Computed values

r²SCAN gives Mg2Ir5B2P [P4/mbm] a closest Ir–B contact distance of 2.17 Å, a closest Ir–P contact distance of 2.52 Å and a closest Mg–B contact distance of 2.62 Å. r²SCAN gives Mg2Ge [Pnma] a closest Mg–Ge contact distance of 2.65 Å. r²SCAN predicts that Y6Au2Se3S [C2/m] has a closest Y–Se contact distance of 2.80 Å, a closest Y–S contact distance of 2.83 Å and a closest Y–Au contact distance of 2.89 Å. r²SCAN+rVV10 predicts that Tl3Cr2NpSe6 [C2/m] has a closest Cr–Se contact distance of 2.58 Å, a closest Np–Se contact distance of 2.84 Å and a closest Tl–Se contact distance of 3.17 Å. r²SCAN predicts that BaCa2MgCu [P4/mmm] has a closest Mg–Cu contact distance of 2.66 Å, a closest Ca–Cu contact distance of 2.84 Å and a closest Ba–Ca contact distance of 3.89 Å. r²SCAN gives PuSnO [P4/nmm] a closest Pu–O contact distance of 2.32 Å and a Sn–Sn nearest-neighbor distance of 3.07 Å. r²SCAN+rVV10 predicts that ThTl2Po3 [C2/m] has a closest Th–Po contact distance of 3.20 Å and a closest Tl–Po contact distance of 3.39 Å. r²SCAN+rVV10 gives K3Po2 [C2/c] a closest K–Po contact distance of 3.54 Å. r²SCAN gives La2CoNi3Si4 [P-4m2] a closest Ni–Si contact distance of 2.32 Å, a closest Co–Si contact distance of 2.33 Å and a closest La–Si contact distance of 3.17 Å. r²SCAN gives Li5SbS4Cl2 [Amm2] a closest Li–Cl contact distance of 2.34 Å and a closest Sb–S contact distance of 2.34 Å. r²SCAN+U+rVV10 gives Cu2CoF8 [P-1] a closest Co–F contact distance of 1.84 Å and a closest Cu–F contact distance of 1.88 Å. r²SCAN gives Ta2Nb2Pd [Fmmm] a closest Nb–Pd contact distance of 2.76 Å and a Ta–Ta nearest-neighbor distance of 2.83 Å.